Simulation summary

Calculations on KNO₃ (potassium nitrate) in R3m, no. 160 (-0.5% isotropic strain within the (10-10) plane) with r2SCAN yield a calculated smallest direct gap of 3.523 eV. With r2SCAN, we obtain for In₄Al₂NSbAs₄ in Pm, no. 6 a shortest distance from N to its first shell of neighbours of 2.178 Å and a longest distance from N to its first shell of neighbours of 2.336 Å.